Task: estimate the PBE+D3(BJ) result for W4S5Se3 [Pm] (ordered Pm structure with 46% unlike-atom pairs).
Answer: energy relative to the Pm ordering with 25% unlike pairs -1.211 meV atom⁻¹